DFT results

r²SCAN run on Ba2Ag4SbAs3 [P-4m2] finished: CIELAB lightness L* = 66, CIELAB a* = -6, color parameter b* = -6, colour coordinate C* (CIELAB) = 8
r²SCAN run on Pd4Ag3Au2 [C2/m] finished: CIELAB lightness L* = 81, CIELAB a* = 1, color parameter b* = 4, colour coordinate C* (CIELAB) = 4
r²SCAN run on Sr3Ni2In3 [C2/m] finished: CIELAB lightness L* = 78, CIELAB a* = 0.00, color parameter b* = 3, colour coordinate C* (CIELAB) = 3
r2SCAN+rVV10 run on La2YTe3 [Immm] finished: CIELAB lightness L* = 53, CIELAB a* = 13, color parameter b* = 19, colour coordinate C* (CIELAB) = 23
r2SCAN+rVV10 run on Mg3InBi [Cmcm] finished: CIELAB lightness L* = 86, CIELAB a* = 2, color parameter b* = 0.00, colour coordinate C* (CIELAB) = 2
r²SCAN run on Ru4RhGa5 [P4/mmm] finished: CIELAB lightness L* = 67, CIELAB a* = -2, color parameter b* = -8, colour coordinate C* (CIELAB) = 8
r²SCAN run on Sc5Re2C7 [Cmmm] finished: CIELAB lightness L* = 71, CIELAB a* = 2, color parameter b* = -1, colour coordinate C* (CIELAB) = 2
r²SCAN run on MgNi8 [I4/mmm] finished: CIELAB lightness L* = 85, CIELAB a* = 0.00, color parameter b* = 3, colour coordinate C* (CIELAB) = 3
r²SCAN run on Ca2MgPt2Al3 [Cm] finished: CIELAB lightness L* = 76, CIELAB a* = 8, color parameter b* = 5, colour coordinate C* (CIELAB) = 9
r²SCAN run on Y5Rh6Zn [Immm] finished: CIELAB lightness L* = 74, CIELAB a* = 4, color parameter b* = 13, colour coordinate C* (CIELAB) = 13
r²SCAN run on Ta2RhB2 [P4/mbm] finished: CIELAB lightness L* = 75, CIELAB a* = 0.00, color parameter b* = 1, colour coordinate C* (CIELAB) = 1
r²SCAN run on LaIn3 [Pm-3m] finished: CIELAB lightness L* = 89, CIELAB a* = -1, color parameter b* = 4, colour coordinate C* (CIELAB) = 4
r²SCAN run on Mg8Sn2Si [C2/m] finished: CIELAB lightness L* = 82, CIELAB a* = 0.00, color parameter b* = -6, colour coordinate C* (CIELAB) = 6
r²SCAN run on YbAg2 [Imma] finished: CIELAB lightness L* = 88, CIELAB a* = -4, color parameter b* = 0.00, colour coordinate C* (CIELAB) = 4
r²SCAN run on SrZn3Sn2 [C2/m] finished: CIELAB lightness L* = 82, CIELAB a* = 0.00, color parameter b* = 0.00, colour coordinate C* (CIELAB) = 0.00
r2SCAN+rVV10 run on Ag2ZnSnTe3S [Cm] finished: CIELAB lightness L* = 60, CIELAB a* = 2, color parameter b* = -3, colour coordinate C* (CIELAB) = 3
r²SCAN run on Hf2NiZnN [P4/nmm] finished: CIELAB lightness L* = 80, CIELAB a* = -1, color parameter b* = 9, colour coordinate C* (CIELAB) = 9
r²SCAN run on YPt2B2C (yttrium platinum borocarbide) [I4/mmm] finished: CIELAB lightness L* = 68, CIELAB a* = 1, color parameter b* = -3, colour coordinate C* (CIELAB) = 4
r²SCAN run on CaIrSiN [P4/nmm] finished: CIELAB lightness L* = 69, CIELAB a* = 0.00, color parameter b* = 18, colour coordinate C* (CIELAB) = 18
r²SCAN run on HfAu2Zn [Fm-3m] finished: CIELAB lightness L* = 75, CIELAB a* = -4, color parameter b* = 4, colour coordinate C* (CIELAB) = 6
r²SCAN run on Nb4Pd [C2/m] finished: CIELAB lightness L* = 85, CIELAB a* = 1, color parameter b* = 4, colour coordinate C* (CIELAB) = 4
r²SCAN run on Sr3Cu2Ga7 [R-3m] finished: CIELAB lightness L* = 84, CIELAB a* = -1, color parameter b* = 5, colour coordinate C* (CIELAB) = 5
r²SCAN run on Y4Mg3Pd [P4/mmm] finished: CIELAB lightness L* = 76, CIELAB a* = 2, color parameter b* = 1, colour coordinate C* (CIELAB) = 2
r²SCAN run on CaZnGaAl2 [I4mm] finished: CIELAB lightness L* = 82, CIELAB a* = -6, color parameter b* = 1, colour coordinate C* (CIELAB) = 6